First-principles data

With DFT (r2SCAN), we obtain for rhombohedral Pd3ZnSb8 (R-3, No. 148) a R at λ = 450 nm of 64 %, a R at λ = 550 nm of 62 %, a R at λ = 633 nm of 61 % and a R at λ = 650 nm of 60 %.
Calculations on tetragonal BaPdCuSb2 (P4/nmm, No. 129) with DFT (r2SCAN) yield a R at λ = 450 nm of 39 %, a R at λ = 550 nm of 31 %, a R at λ = 633 nm of 31 % and a R at λ = 650 nm of 33 %.
With r2SCAN+rVV10, we obtain for cubic La3Se4 (I-43d, No. 220) a R at λ = 450 nm of 30 %, a R at λ = 550 nm of 22 %, a R at λ = 633 nm of 19 % and a R at λ = 650 nm of 18 %.
Calculations on Nb5Ge3 (P63/mcm) with DFT (r2SCAN) yield a R at λ = 450 nm of 50 %, a R at λ = 550 nm of 51 %, a R at λ = 633 nm of 57 % and a R at λ = 650 nm of 57 %.
With DFT (r2SCAN), we obtain for tetragonal Sr2PdPt4Sb3 (P-4m2, No. 115) a R at λ = 450 nm of 48 %, a R at λ = 550 nm of 46 %, a R at λ = 633 nm of 51 % and a R at λ = 650 nm of 50 %.
Calculations on rhombohedral MgIn4GeSe8 (R3m, No. 160) with r2SCAN+rVV10 yield a R at λ = 450 nm of 30 %, a R at λ = 550 nm of 32 %, a R at λ = 633 nm of 30 % and a R at λ = 650 nm of 30 %.
With r2SCAN+rVV10, we obtain for rhombohedral Y8SiTe4S3 (R-3m, No. 166) a R at λ = 450 nm of 29 %, a R at λ = 550 nm of 32 %, a R at λ = 633 nm of 40 % and a R at λ = 650 nm of 42 %.
With DFT (r2SCAN), we obtain for trigonal Y3CBiN (P-3m1, No. 164) a R at λ = 450 nm of 37 %, a R at λ = 550 nm of 42 %, a R at λ = 633 nm of 46 % and a R at λ = 650 nm of 47 %.
With r2SCAN+rVV10, we obtain for monoclinic Sb2Se (C2/m, No. 12) a R at λ = 450 nm of 61 %, a R at λ = 550 nm of 58 %, a R at λ = 633 nm of 55 % and a R at λ = 650 nm of 57 %.
Calculations on rhombohedral Rb3CoAg2H9 (R-3m, No. 166) with DFT (r2SCAN) yield a R at λ = 450 nm of 18 %, a R at λ = 550 nm of 12 %, a R at λ = 633 nm of 13 % and a R at λ = 650 nm of 14 %.
With r2SCAN+rVV10, we obtain for CaY4Bi5 (Immm) a R at λ = 450 nm of 37 %, a R at λ = 550 nm of 33 %, a R at λ = 633 nm of 34 % and a R at λ = 650 nm of 35 %.
With DFT (r2SCAN), we obtain for orthorhombic BaZn3Al2 (Cmcm, No. 63) a R at λ = 450 nm of 66 %, a R at λ = 550 nm of 67 %, a R at λ = 633 nm of 66 % and a R at λ = 650 nm of 65 %.
Calculations on cubic NiPd2Cu (Fm-3m, No. 225) with DFT (r2SCAN) yield a R at λ = 450 nm of 62 %, a R at λ = 550 nm of 67 %, a R at λ = 633 nm of 70 % and a R at λ = 650 nm of 70 %.
With DFT (r2SCAN), we obtain for NiPdCu2 (P4/mmm) a R at λ = 450 nm of 59 %, a R at λ = 550 nm of 64 %, a R at λ = 633 nm of 67 % and a R at λ = 650 nm of 67 %.
Calculations on tetragonal Ca2Rh3AuSn4 (P-4m2, No. 115) with DFT (r2SCAN) yield a R at λ = 450 nm of 45 %, a R at λ = 550 nm of 55 %, a R at λ = 633 nm of 58 % and a R at λ = 650 nm of 60 %.
With DFT (r2SCAN), we obtain for rhombohedral Ti2N (R-3m, No. 166) a R at λ = 450 nm of 48 %, a R at λ = 550 nm of 50 %, a R at λ = 633 nm of 51 % and a R at λ = 650 nm of 52 %.
With DFT (r2SCAN), we obtain for orthorhombic SrAg2InGe (Imm2, No. 44) a R at λ = 450 nm of 59 %, a R at λ = 550 nm of 51 %, a R at λ = 633 nm of 46 % and a R at λ = 650 nm of 46 %.
With DFT (r2SCAN), we obtain for TiPd6Pt (P4/mmm) a R at λ = 450 nm of 66 %, a R at λ = 550 nm of 68 %, a R at λ = 633 nm of 70 % and a R at λ = 650 nm of 70 %.
Calculations on trigonal V2W4Mo3 (P-3m1, No. 164) with DFT (r2SCAN) yield a R at λ = 450 nm of 56 %, a R at λ = 550 nm of 56 %, a R at λ = 633 nm of 59 % and a R at λ = 650 nm of 60 %.
With DFT (r2SCAN), we obtain for rhombohedral Cr2CAs (R-3m, No. 166) a R at λ = 450 nm of 51 %, a R at λ = 550 nm of 56 %, a R at λ = 633 nm of 58 % and a R at λ = 650 nm of 58 %.
Calculations on tetragonal Y3Pt2Au (P4/mmm, No. 123) with DFT (r2SCAN) yield a R at λ = 450 nm of 30 %, a R at λ = 550 nm of 41 %, a R at λ = 633 nm of 52 % and a R at λ = 650 nm of 53 %.
With DFT (r2SCAN), we obtain for monoclinic SrZn2Si2 (P21/m, No. 11) a R at λ = 450 nm of 57 %, a R at λ = 550 nm of 49 %, a R at λ = 633 nm of 48 % and a R at λ = 650 nm of 48 %.
Calculations on LaAgSi (P63mc) with DFT (r2SCAN) yield a R at λ = 450 nm of 40 %, a R at λ = 550 nm of 43 %, a R at λ = 633 nm of 49 % and a R at λ = 650 nm of 51 %.
Calculations on monoclinic Ca3La2Rh2 (C2/m, No. 12) with DFT (r2SCAN) yield a R at λ = 450 nm of 45 %, a R at λ = 550 nm of 51 %, a R at λ = 633 nm of 52 % and a R at λ = 650 nm of 52 %.